Calculated properties

Q: What does GW (G0W0 from r2SCAN) give for monoclinic As2Se2S [C2/m, No. 12]?
A: The computed least direct gap is 1.24 eV, the quasiparticle weight at valence top is 0.75, the quasiparticle weight at conduction bottom is 0.77, the computed band gap with spin-orbit coupling is 1.21 eV and the computed least direct gap with spin-orbit coupling is 1.21 eV.
In experiments on As2Se2S (amorphous), the optical gap is 1.62 eV (298 K, photon energy where absorption coefficient is about 8 cm-1, optical transmission).